With RPBE, we obtain for S on Al's site in B2 NiAl (space group Pm-3m) (remark: not checked against measurements) a defect relaxation volume of 1.4 Å^3, a biaxial strain coefficient of the formation energy, (001) plane, tensile strain positive of -9 meV/% and a slope of defect formation energy vs. axial tensile strain, uniaxial stress in the [100] direction of -3 meV/%. Calculations on an N vacancy with added O near the interface of Al2O3 on GaN(0001) (1.5 Å into the GaN from interface 1, the Ga face, (0001), of GaN against Al2O3) with HISS (remark: one site in one model; shallow levels aren't counted) yield a preferred charge state in the p-type limit (Fermi level at the GaN VBM) of 1 e and a thermodynamically stable charge state at EF = E_CBM in GaN of -1 e.